When Zr3Cu4Si2 (P-62m) is calculated with r2SCAN, the mean on site force constant (Zr) is 171 N/m, the mean on site force constant (Cu) is 111 N/m and the mean on site force constant (Si) is 179 N/m. When Ca$_{3}$ZnON$_{2}$ (P4/mmm, tetragonal) is calculated with r2SCAN, the mean on site force constant (Ca) is 130 N/m, the mean on site force constant (Zn) is 230 N/m, the mean on site force constant (O) is 110 N/m and the mean on site force constant (N) is 177 N/m. When FeO (ferrous oxide) (C2/c, monoclinic) is calculated with r2SCAN+U, the mean on site force constant (Fe) is 151 N/m and the mean on site force constant (O) is 143 N/m. When B11 TiAu is calculated with r2SCAN, the mean on site force constant (Ti) is 154 N/m and the mean on site force constant (Au) is 122 N/m. When SnSb4Se7 (P-3m1) is calculated with r2SCAN+rVV10, the mean on site force constant (Sn) is 53 N/m, the mean on site force constant (Sb) is 71 N/m and the mean on site force constant (Se) is 65 N/m. When HgZnSe2 (Cm) is calculated with r2SCAN+rVV10, the mean on site force constant (Hg) is 72 N/m, the mean on site force constant (Zn) is 95 N/m and the mean on site force constant (Se) is 126 N/m. We ran r2SCAN+U on MgMn2WO6 (P21/c) and found that its mean on site force constant (Mg) is 163 N/m, its mean on site force constant (Mn) is 121 N/m, its mean on site force constant (W) is 584 N/m and its mean on site force constant (O) is 211 N/m. We ran r2SCAN+rVV10 on GaAlSb$_{2}$ (I$\bar{4}$2d, tetragonal) and found that its mean on site force constant (Ga) is 128 N/m, its mean on site force constant (Al) is 135 N/m and its mean on site force constant (Sb) is 151 N/m. When FeTe (Cmme) is calculated with r2SCAN+rVV10, the mean on site force constant (Fe) is 120 N/m and the mean on site force constant (Te) is 122 N/m. When C$_{6}$H$_{6}$N$_{4}$S$_{2}$ (P2$_{1}$/c, monoclinic) is calculated with r2SCAN+rVV10, the mean on site force constant (C) is 737 N/m, the mean on site force constant (H) is 254 N/m, the mean on site force constant (N) is 709 N/m and the mean on site force constant (S) is 312 N/m. We ran r2SCAN+U on Na$_{2}$TiCl$_{4}$ (Pbam, orthorhombic) and found that its mean on site force constant (Na) is 30 N/m, its mean on site force constant (Ti) is 119 N/m and its mean on site force constant (Cl) is 59 N/m. We ran r2SCAN on K$_{2}$CN$_{2}$ (potassium carbodiimide) (C2/m, monoclinic) and found that its mean on site force constant (K) is 42 N/m, its mean on site force constant (C) is 833 N/m and its mean on site force constant (N) is 445 N/m. We ran r2SCAN on AgGa5S8 (P-42m) and found that its mean on site force constant (Ag) is 51 N/m, its mean on site force constant (Ga) is 180 N/m and its mean on site force constant (S) is 151 N/m. When YPO4 (P21/c) is calculated with r2SCAN, the mean on site force constant (Y) is 195 N/m, the mean on site force constant (P) is 1029 N/m and the mean on site force constant (O) is 347 N/m. We ran r2SCAN+rVV10 on TeOF2 (P21) and found that its mean on site force constant (Te) is 434 N/m, its mean on site force constant (O) is 264 N/m and its mean on site force constant (F) is 106 N/m. When EuCdB$_{5}$O$_{10}$ (P2$_{1}$/c, monoclinic) is calculated with r2SCAN, the mean on site force constant (Eu) is 182 N/m, the mean on site force constant (Cd) is 167 N/m, the mean on site force constant (B) is 554 N/m and the mean on site force constant (O) is 391 N/m.